Task: estimate the GGA-PBEsol result for the (110) surface plane of YSc2Pd3 [P4/mmm] (9.4 Å thin film).
Answer: WF 3.42 eV